{"compound": "the reaction RuCl2(CO)3* → RuCl(CO)3* + Cl* on Ru(0001) precovered with 3.9 Cl per nm²", "system": "1.02 nm² cell", "method": "rev-vdW-DF2", "remark": "this method missed its lab check on clean surfaces' barriers", "ΔE_TS relative to the clean surface (gas-phase reference for both) [eV]": 0.97}
{"compound": "the reaction (CH3)2NNH2* → N(CH3)2* + NH2* on Rh(111) precovered with 1.9 (EtCp) per nm²", "system": "1.57 nm² cell", "method": "optB88-vdW//rev-vdW-DF2", "remark": "the same calculation in rev-vdW-DF2 missed its lab check on clean surfaces' barriers; the clean surface's cell may differ in width", "ΔE_TS relative to the clean surface (gas-phase reference for both) [eV]": 0.40}
{"compound": "conversion of adsorbed 1,3-cyclohexadiene into cyclo[CH2CHCHCHCHCH]* and H* on Ir(111) precovered with 5.8 CO/nm²", "system": "1.03 nm² cell, chd: 1,3-cyclohexadiene", "method": "RPBE//rev-vdW-DF2", "remark": "the layer rearranges into a higher form than its reference, and a lower one may exist", "ΔE_TS relative to the clean surface (gas-phase reference for both) [eV]": 1.54}